{"compound": "bare (110) face of InP", "system": "surface In atom (bonded to 3 P, and to N of the adsorbate; 0.3 Å below the adsorbate-free surface's top heavy atom; one of 2 alike) beside the adsorbed product of the step N2H4 → NHNH2* + H* (N2H4 dissociates at a bond to H), adsorbate coverage of 0.68 per nm²", "method": "HSE06 ΔSCF on r2SCAN+rVV10 geometries", "remark": "its lab check passed, but had no case like this; the product may have lower forms", "XPS chemical shift of In 3d5/2 from the substrate component [eV]": -0.10}